Si(001)-2×1 with all other surface sites capped by H, band of the symmetric Ge-H stretch of GeH3 bonded to Ge (2 modes per cell) at the reacting site after the step Ge2H6(g) → GeH3* + GeH3* (at the two atoms of one dimer (bare Ge and bare Ge)), 2.4 nm² per periodic cell; PBEsol (remark: not checked against measurements; the product may have lower forms); IR intensity per cell with the field normal to the surface: 50 km/mol
α-cristobalite SiO2(101) with 4.9 single silanols per nm², band of the bend of CH bonded to two C (mixed with the C-C stretch of CH bonded to two C; the 3rd highest in wavenumber of 7 such; one mode per cell) at the reacting site after the step O-H* + SiPh(OMe)3 → O-SiPh(OMe)2* + MeOH, 1.6 nm² cell; PBEsol (remark: not checked against measurements; the product may have lower forms; rough, from few k-points); in-plane IR intensity per cell (x + y): 10 km/mol